First-principles data

r2SCAN meta-GGA gives substitutional arsenic on the germanium site (next to 1 Ge, 3 Rh and 5 Y) in RhY3Ge3 (No. 2) (1/12 substitution) an a-axis lattice constant of 4.248 Å, a unit cell dimension b of 5.772 Å, a unit cell dimension c of 13.19 Å, a mean dopant–neighbour distance over the 9 closest atoms of 2.828 Å and a per-atom volume change ΔV/V0 of -0.191 %.
r2SCAN+rVV10 predicts that CuSrBaAsO (No. 6) has a calculated band gap of 0.69 eV.
HSE12s predicts that RuV2(0001) (No. 164) (13.3 Å thick layer) has an electron work function of 4.05 eV.
r2SCAN+D4 gives AlZn2Sr4Si5 (No. 187) a DOS within ~0.4 eV of EF of 0.354 states/eV per atom.
r2SCAN+D4 gives a sheet of InGaS2 (P63mc) (3 layers) a CBM effective mass of 0.22 m₀.
DFT-LDA predicts that HgC4N2H4Br2(100) (No. 12) (6.0 Å thick layer) has a calculated band gap of 1.66 eV.
DFT-LDA predicts that Mg3Se2Te(010) (No. 9) (19.4 Å thick layer) (remark: doubtful: it includes the strain energy of another functional's geometry) has an E_surf of 0.49 J m⁻².
GGA-PBEsol gives Zn2AgCu3Si2S8 (No. 5) a longitudinal wave velocity of the polycrystalline aggregate of 5.540 km s⁻¹, a transverse sound velocity vt of the polycrystalline aggregate of 2.784 km s⁻¹ and a Debye temperature from elastic constants of 353.5 K.
PET-OMAD-S (machine-learned potential) gives Ga3Cu4Ca2Si (No. 115) a bulk modulus of 78 GPa.
r2SCAN meta-GGA gives ZnV4C2S (No. 187) a DOS within ~0.4 eV of EF of 0.594 states/eV per atom.
r2SCAN meta-GGA predicts that the (100) surface of Pt4Ni5 (I4/mmm) (15.6 Å film) has a magnetization M of 0.64 μB/atom.
GGA-PBEsol gives HfSc2Lu2N4 (No. 8) an E_form of -1.78 eV atom⁻¹.
r2SCAN meta-GGA predicts that the (10-10) surface of CeBr3 (P63/m) (13.8 Å film) has an IP of 5.43 eV.
r2SCAN meta-GGA predicts that substitutional cadmium on the gallium site in GaNi9Sr2 (No. 65) (1/4 substitution) (remark: doubtful) has a substitutional energy of 1.16 eV.
HSE06 hybrid DFT gives Zn2CaRb2Se4 (No. 12) a calculated maximum bandgap in the neighbourhood of the Fermi energy of 2.798 eV and a calculated E_gap (HOMO-LUMO) of 2.798 eV.
r2SCAN meta-GGA gives Ta2CuO6(100) (No. 2) (7.3 Å thick layer) (remark: not the ground state) an E_surf of 0.86 J m⁻².